DFT results

Mg2Sb2O7 (space group C2/m, monoclinic) by r2SCAN -> hole effective mass (harmonic mean over directions) 4.218 m0